Mg2Cd2STe3 (space group Pmm2) by rVV10+SOC (remark: without LO-TO splitting) => highest Γ-point phonon frequency 321 cm^-1
tetragonal MoCu (space group P4/mmm) by r2SCAN (remark: without LO-TO splitting) => highest Γ-point phonon frequency 251 cm^-1
monoclinic ordered Ba₀.₅Ca₀.₅CuAs₀.₅P₀.₅ (space group C2/m) by r2SCAN (remark: without LO-TO splitting) => highest Γ-point phonon frequency 295 cm^-1
tetragonal BaPtGa₃ (space group I4mm) by PET-OMAD-S (machine-learned potential) (remark: without LO-TO splitting) => highest Γ-point phonon frequency 186 cm^-1
monoclinic Mn₂W (space group C2/m) by PBEsol (remark: without LO-TO splitting) => highest Γ-point phonon frequency 282 cm^-1
tetragonal LaCu₂BiO₂Se₂ (space group P4mm) by HSE06 (remark: without LO-TO splitting) => highest Γ-point phonon frequency 442 cm^-1
cubic ScPdAuSn (space group F4̄3m) by PBEsol (remark: without LO-TO splitting) => highest Γ-point phonon frequency 192 cm^-1
tetragonal ordered Mg₀.₂Hg₀.₈S₀.₂Te₀.₈ (space group I4̄m2), at 4.5 gigapascals by r2SCAN (remark: without LO-TO splitting) => highest Γ-point phonon frequency 297 cm^-1
Sn2Si3C4Ge (space group P3m1) by HSE06 (remark: without LO-TO splitting) => highest Γ-point phonon frequency 835 cm^-1
4H-copper (space group P6₃/mmc) by PBEsol (remark: without LO-TO splitting) => highest Γ-point phonon frequency 261 cm^-1
hexagonal Mo₂Cu₃Ni (space group P6̄m2), in the unit cell of Mo₂Ru₃Ni by PBEsol (remark: without LO-TO splitting) => highest Γ-point phonon frequency 257 cm^-1
monoclinic ordered CdS₀.₇₅Te₀.₁₂₅Se₀.₁₂₅ (space group Pm), in the unit cell of Hg₈S₆TeSe by Stillinger-Weber (force field) (remark: without LO-TO splitting) => highest Γ-point phonon frequency 373 cm^-1
trigonal ordered Hf₀.₅Zr₀.₅S₀.₇₅Se₁.₂₅ (space group P3m1), +1.5% (0001) biaxial strain by rVV10 (remark: without LO-TO splitting) => highest Γ-point phonon frequency 296 cm^-1
trigonal MgCd₃Hg₂S₆ (space group P3m1), ε_[112̄0] = +1.6%, uniaxial by PBEsol (remark: without LO-TO splitting) => highest Γ-point phonon frequency 355 cm^-1
half-Heusler LuPdBi by optB86b-vdW+U (remark: without LO-TO splitting) => highest Γ-point phonon frequency 146 cm^-1
rhombohedral Al₇P₆As (space group R3m) by PBEsol (remark: without LO-TO splitting) => highest Γ-point phonon frequency 476 cm^-1